Computed values

At the PBEsol ΔSCF on r2SCAN+rVV10 geometries level, an Al atom (in C2H6Al; bonded to 2 C, and to 2 F of the surface) of reacted AlMe3 (split into C2H6Al (on F) and CH3 (on Al)) on amorphous Al2O3 with 7.2 F atoms/nm² (coverage = 0.90/nm2) (remark: not checked against measurements; one small patch, and a learned potential made the glass; the surface is metastable, as it has a lower form; other products may be lower) shows an E_B(Al 2p3/2) − E_B(Al 2p3/2, Al bonded to 3 C in gaseous AlMe3) of 1.35 eV.